DFT results

Q: What does transition-state theory on r2SCAN+rVV10 give for one CH4 molecule in amorphous As2Se3 network (diffusion bottleneck in a single cell, its center 2.43 Å from the closest atom of the guest-free glass, closest contact d(H–Se) = 2.44 Å) (remark: not checked against measurements; a learned potential made the glass; a lower path may be missing; uncertain by an order of magnitude or more; a real film may be far more permeable)?
A: The common logarithm of that cell's permeation coefficient in mol/(m s Pa) for a dilute gas at 25 °C is -29.1, the common logarithm of that cell's permeation coefficient in mol/(m s Pa) for a dilute gas at 200 °C is -23.8 and the common logarithm of that cell's permeation coefficient in mol/(m s Pa) for a dilute gas at 400 °C is -21.1.

Q: What does transition-state theory on PBE0-D3(BJ) on r2SCAN+rVV10 geometries give for one Ne atom in amorphous Ga2O3 network (remark: not checked against measurements; a learned potential made the glass; uncertain by an order of magnitude or more; a real film may be far more permeable; in some cells the barrier is only a lower bound for its path, or one of the path's saddles is unconfirmed, so the barrier may be too low, or a lower path may be missing)?
A: The decadic logarithm of the gas permeability coefficient in mol/(m s Pa), low-concentration limit, 25 °C, median of 5 model cells is -56.5, the decadic logarithm of the gas permeability coefficient in mol/(m s Pa), low-concentration limit, 200 °C, median of 5 model cells is -40.9 and the decadic logarithm of the gas permeability coefficient in mol/(m s Pa), low-concentration limit, 400 °C, median of 5 model cells is -33.0.

Q: What does transition-state theory on PBE0-D3(BJ) on r2SCAN+rVV10 geometries give for one H2 molecule in amorphous Na2Si2O5 network (remark: not checked against measurements; a learned potential made the glass; uncertain by an order of magnitude or more; a real film may be far more permeable; in some cells the top is approximate, as no saddle converged, or one of the path's saddles is unconfirmed, so the barrier may be too low, or a lower path may be missing)?
A: The decadic logarithm of the gas permeability coefficient in mol/(m s Pa), low-concentration limit, 25 °C, median of 5 model cells is -25.1, the decadic logarithm of the gas permeability coefficient in mol/(m s Pa), low-concentration limit, 200 °C, median of 5 model cells is -20.8 and the decadic logarithm of the gas permeability coefficient in mol/(m s Pa), low-concentration limit, 400 °C, median of 5 model cells is -18.6.

Task: estimate the transition-state theory on r2SCAN+rVV10 result for one H2O molecule in amorphous GeSe network (diffusion bottleneck in a single cell, its center 2.07 Å from the closest atom of the guest-free glass, closest contact d(H–Se) = 2.00 Å) (remark: not checked against measurements; a learned potential made the glass; bonds of the glass change; what the saddle joins is unconfirmed; the barrier is only a lower bound for its path; a lower path may be missing; uncertain by an order of magnitude or more; a real film may be far more permeable).
Answer: common logarithm of that cell's permeation coefficient in mol/(m s Pa) for a dilute gas at 200 °C -25.9 and common logarithm of that cell's permeation coefficient in mol/(m s Pa) for a dilute gas at 400 °C -22.9

Task: estimate the transition-state theory on r2SCAN+rVV10 result for one H2 molecule in amorphous Zr2Al2O7 network (diffusion bottleneck in a single cell, its center 1.3 Å from the closest atom of the guest-free glass, closest contact d(H–O) = 1.61 Å) (remark: not checked against measurements; a learned potential made the glass; bonds of the glass change; for the intact gas, which may also react with the glass; the gas reacts beyond the saddle; uncertain by an order of magnitude or more; a real film may be far more permeable).
Answer: common logarithm of that cell's permeation coefficient in mol/(m s Pa) for a dilute gas at 25 °C -55.1, common logarithm of that cell's permeation coefficient in mol/(m s Pa) for a dilute gas at 200 °C -39.9 and common logarithm of that cell's permeation coefficient in mol/(m s Pa) for a dilute gas at 400 °C -32.2

Task: estimate the transition-state theory on r2SCAN+rVV10 result for one Kr atom in amorphous GeSe2 network (diffusion bottleneck in a single cell, its center 2 Å from the closest atom of the guest-free glass, closest contact d(Kr–Se) = 3.25 Å) (remark: not checked against measurements; a learned potential made the glass; one of the path's saddles is unconfirmed, so the barrier may be too low; uncertain by an order of magnitude or more; a real film may be far more permeable).
Answer: common logarithm of that cell's permeation coefficient in mol/(m s Pa) for a dilute gas at 25 °C -29.9, common logarithm of that cell's permeation coefficient in mol/(m s Pa) for a dilute gas at 200 °C -24.0 and common logarithm of that cell's permeation coefficient in mol/(m s Pa) for a dilute gas at 400 °C -21.0

Q: What does transition-state theory on r2SCAN+rVV10 give for one N2 molecule in amorphous ZrSiO4 network (at one cell's bottleneck, in a ring of 5 Zr, 4 Si and 9 O atoms, centred 1.87 Å from the nearest atom of the undisturbed glass, closest contact N to O 2.45 Å) (remark: not checked against measurements; a learned potential made the glass; bonds of the glass change; uncertain by an order of magnitude or more; a real film may be far more permeable)?
A: The common logarithm of that cell's permeation coefficient in mol/(m s Pa) for a dilute gas at 25 °C is -38.0, the common logarithm of that cell's permeation coefficient in mol/(m s Pa) for a dilute gas at 200 °C is -29.5, the common logarithm of that cell's permeation coefficient in mol/(m s Pa) for a dilute gas at 400 °C is -25.2 and the common logarithm of that cell's permeation coefficient in mol/(m s Pa) for a dilute gas at 900 °C is -20.7.

Q: What does transition-state theory on r2SCAN+rVV10 give for one NH3 molecule in a-SiCN:H with 21 at.% H (modeled as Si46N32C26H28) (at one cell's bottleneck, in a ring of 7 Si, 2 C and 5 N atoms, centred 1.33 Å from the nearest atom of the undisturbed glass, closest contact H to H 1.70 Å) (remark: not checked against measurements; the glass is a bond-switching model; bonds of the glass change; may hold only below about 10^0 Pa; for the intact gas, which may also react with the glass; counted from a lower form of the glass; a lower path may be missing; uncertain by an order of magnitude or more; a real film may be far more permeable)?
A: The common logarithm of that cell's permeation coefficient in mol/(m s Pa) for a dilute gas at 25 °C is -61.2.

Q: What does transition-state theory on rev-vdW-DF2 on r2SCAN+rVV10 geometries give for one NH3 molecule in amorphous TiSi2O6 network (remark: not checked against measurements; a learned potential made the glass; uncertain by an order of magnitude or more; a real film may be far more permeable; in some cells one of the path's saddles is unconfirmed, so the barrier may be too low, or a lower path may be missing, or counted from a lower form of the glass)?
A: The decadic logarithm of the gas permeability coefficient in mol/(m s Pa), low-concentration limit, 200 °C, median of 5 model cells is -21.5, the decadic logarithm of the gas permeability coefficient in mol/(m s Pa), low-concentration limit, 400 °C, median of 5 model cells is -19.6 and the decadic logarithm of the gas permeability coefficient in mol/(m s Pa), low-concentration limit, 900 °C, median of 5 model cells is -17.9.